Computed values

Formula  Symmetry  Theory  Remark  Calculated Eg (direct) [eV]  Isotropic shear modulus μ (Hill approximation) [GPa]  VRH Young's modulus [GPa]  Voigt-Reuss-Hill Poisson ratio ν_VRH  Polycrystalline longitudinal elastic wave velocity vl [km/s]  vt (polycrystal) [km/s]
YbI2  Pnnm  HSE  4f levels left out  4.653  9.72  24.59  0.265  2.303  1.302